Calculated properties

- RbCdScS3 (space group #11): r2SCAN+rVV10 mean Bader atomic volume of rubidium 27.8 Å^3, mean Bader atomic volume of cadmium 18.0 Å^3, mean Bader atomic volume of scandium 10.5 Å^3, mean Bader atomic volume of sulfur 31.5 Å^3
- Mg2CrN3 (space group Cmc21): r2SCAN modulus of rigidity 40.8 GPa, Young's modulus E 108 GPa, ν 0.32, ρ_calc 3.38 g/cc, incompressibility K 59.0 GPa, elastic anisotropy (universal index) 13
- YRhSn (space group Pnma): r2SCAN Drude plasma frequency 2.95 eV, root-mean-square Fermi velocity 3.76 ×10⁵ m/s, ρλ 23.2 ×10⁻¹⁶ Ω m², smallest intraband plasma frequency 2.52 eV, maximum plasma frequency 3.36 eV, ρλ along the most favorable axis 17.1 ×10⁻¹⁶ Ω m²
- YNiP2 (space group #119): r2SCAN main component V_zz of the EFG tensor at P 6.91 ×10²¹ V/m², asymmetry parameter of the electric field gradient at P 0.14
- RbFeHfTe3 (space group #2): r2SCAN+rVV10 E above hull 27 meV/atom, crystal binding energy relative to isolated atoms 4.16 eV per atom, ρ_calc 6.25 g/cc, spin-orbit-corrected formation energy per atom -0.827 eV per atom
- Mg8AuAl2 (space group Immm): r2SCAN ρλ along the worst axis 16.3 ×10⁻¹⁶ Ω m²
- AgMoO2(AsO4) (space group #19): r2SCAN E above hull 0.0 meV/atom, crystal binding energy relative to isolated atoms 4.62 eV per atom, ρ_calc 5.05 g/cc
- Cs2V3MoF12 (space group R-3m): r2SCAN+U PDOS(E_F) of vanadium 3d orbitals per eV per atom of V 0.57, PDOS(E_F) of molybdenum 4d orbitals per eV per atom of Mo 0.001, PDOS(E_F) of fluorine 2p orbitals per eV per atom of F 0.018
- Bi25FeO39 (space group #146): r2SCAN+U average electron effective mass 0.90 m0
- TiVZn2 (space group #123): r2SCAN main component V_zz of the EFG tensor at Ti 1.81 ×10²¹ V/m², asymmetry parameter of the electric field gradient at Ti 0.31, magnitude of the Ti quadrupole coupling constant 10.8 MHz, highest-frequency Ti NQR line 2.29 MHz, main component V_zz of the EFG tensor at V -0.27 ×10²¹ V/m², asymmetry parameter of the electric field gradient at V 0.72
- SrAl2As2 (space group R-3m): r2SCAN+rVV10 modulus of rigidity 42.3 GPa, Young's modulus E 103 GPa, ν 0.22, ρ_calc 3.94 g/cc, incompressibility K 62.2 GPa, elastic anisotropy (universal index) 0.69
- TiRhIn5 (space group #123): r2SCAN electronic DOS at the Fermi energy 0.49 per eV per atom
- TlBaClF4 (space group #12): HSE06 calculated bandgap energy 4.50 eV
- K2Na2Gd4Nb2O13 (space group #15): r2SCAN shifted to the HSE06 gap absorption threshold for vertical transitions at α = 1 μm⁻¹ 5.57 eV, calculated E_onset − E_g 0.08 eV, absorption threshold for vertical transitions at α = 10 μm⁻¹ 5.80 eV, α_dir(589 nm) 0.00 per μm, ideal solar conversion efficiency of a 0.5 micron thick PV cell without phonon-assisted absorption 0.0 %
- Na3LiMo2O8·6H2O (space group #161): r2SCAN main component V_zz of the EFG tensor at Na 0.50 ×10²¹ V/m², asymmetry parameter of the electric field gradient at Na 0.72, magnitude of the Na quadrupole coupling constant 1.27 MHz, highest-frequency Na NQR line 0.686 MHz, main component V_zz of the EFG tensor at Li 0.017 ×10²¹ V/m², asymmetry parameter of the electric field gradient at Li 0.00
- C15H11NO2S6 (space group P-1): r2SCAN+rVV10 m_e* at 12° from [10−1] 5.1 m0, m_e* at 10° from [110] 10 m0, m_e* at 18° from [1−11] 32 m0